Computed values

Q: What does r2SCAN give for Ti2Te [C2/m]?
A: The DOS(EF) (with SOC) is 0.62 per eV per atom.

Q: What does r2SCAN give for a Hf6N5(10-1) slab [C2/m] (top layer Hf6N5, then Hf6N5)?
A: The isotropic part of the surface stress tensor (positive for tension) is 4.3 N/m.